Simulation summary

Compound & Space group & Method & Remark & Enthalpy of mixing ΔH_mix from the P-1 end members Na4MoN2O2 and Na4MoN2S2 [meV/atom] \\
\hline
Na8Mo2N4S3O & P1, #1 & HSE06 & doubtful: the cell and its end members may not have kept one structure & 9.282 \\